First-principles data

Within DFT (PBEsol), Pb3ZrHfSnO9 (Pm) (+1% uniaxial strain along [100]) is found to have a longest Hf–X distance (X = first-shell neighbor) of 2.199 Å and an average transverse strain of -0.246 %. Mg4TeSe3 (P-43m, No. 215) was studied in MACE-MPA-0 (machine-learned potential), where its enthalpy of formation equals -1.16 eV per atom. Within DFT (PBEsol), Al2NP (R3m) (+2.4% biaxial strain in the (0001) plane, other dimensions held) is found to have a softest optical mode frequency at q = 0 (negative if unstable) of 150.2 cm⁻¹. wurtzite CdSe (P63mc) (+2% uniaxial strain along [0001]) was studied in DFT (PBEsol), where its average transverse strain equals -0.630 %. barium triselenide (BaSe3) (P-421m, No. 113) (+2.25% isotropic strain within the (001) plane) was studied in PET-OMAD-S (machine-learned potential) (remark: without LO-TO splitting), where its maximum zone-center phonon frequency (no LO-TO splitting) equals 237 cm⁻¹. SnSiGe2 (R3m, No. 160) was studied in PET-OMat-S (machine-learned potential), where its softest optical mode frequency at q = 0 (negative if unstable) equals 52.27 cm⁻¹. calcium dichloride (CaCl2) (R-3m, No. 166) was studied in DFT-LDA, where its effective mass of electrons equals 0.89 m_e. Ag3Cu2Cl5 (C2/m) (-1% biaxial strain in the (010) plane) was studied in DFT (PBEsol), where its longest Cl–X distance (X = first-shell neighbor) equals 2.696 Å.